Compound; Case; Functional; Remark; Oxygen–oxygen bond length [Å]; Highest harmonic LVM wavenumber of the defect in a rigid host [cm-1]; Average partial charge of that oxygen from Bader analysis [e]
molecular O₂ at an interstitial site in a-InGaZnO₄ generated with a cooling rate of 270 K/ps; charge -2, as a peroxide ion, with O bonded to Ga at 1.87 Å, In at 2.25 Å, and O bonded to In at 2.12 Å; r²SCAN; "a learned potential made the glass; in a larger cell the conduction band may take its electrons"; 1.474; 902; -0.72